DFT results

WC run on Ge2 Sc2 Se1 Te4 in Cm, no. 8, (0 1 0) surface, 5.8 Å thin film finished: theoretical minimum direct band gap = 1.532 eV